Simulation summary

Co$_2$GeAs (Pmn2$_1$, orthorhombic) was studied in r²SCAN, where its magnetization M equals 0.00 μ_B/atom.
Mg$_2$Ti$_3$Nb$_4$N$_9$ (Fm$\bar{3}$m, cubic) was studied in r²SCAN, where its magnetization M equals 0.00 μ_B/atom.
YGaSn$_2$ (Cmcm, orthorhombic) was studied in r²SCAN, where its magnetization M equals 0.00 μ_B/atom.
Within r²SCAN+rVV10, mercury selenide (HgSe) (Pm$\bar{3}$n, cubic) is found to have a magnetization M of 0.00 μ_B/atom.